DFT results

Task: estimate the PBEsol result for AlB2-type titanium diboride (applied [0001]–[1-100] shear of +2.25%).
Answer: lowest optical phonon at the zone centre (negative if imaginary) 503.7 cm⁻¹